DFT results

yttrium-doped Hf₀.₅Zr₀.₅O₂ in the polar Pca2_1 phase, Y on 6.25% of cation sites with compensating V_O on 1.56% of O sites, film orientation (111), biaxial strain -2%, one Hf₁₅Zr₁₅Y₂O₆₃ SQS, switching path: uniform, polar ↔ spacer layer swap by DFT (r2SCAN) (remark: the same calculation in r2SCAN+rVV10 missed its lab check; real films switch at far lower fields) -> intrinsic coercive field from the path's steepest slope (forward) 8.1 MV/cm, intrinsic coercive field from the path's steepest slope (backward) 6.7 MV/cm